DFT results

Task: estimate the HSE result for InAl2P2Sb (Imm2).
Answer: theoretical lowest direct band-gap energy E_dir 0.907 eV

Task: estimate the evGW0@r2SCAN result for B₂AsSb (R3m) (+1.5% [1-100] uniaxial strain).
Answer: theoretical lowest direct band-gap energy E_dir 2.042 eV